DFT results

r²SCAN run on Zr at the Σ5 (310)[001] symmetric tilt grain boundary in fcc Cu, substituting for Cu 1.1 Å from the boundary plane, one solute atom per 0.81 nm² (remark: this method missed its lab check) finished: segregation energy relative to a substitutional site in bulk Cu (negative = favorable segregation) = -0.26 eV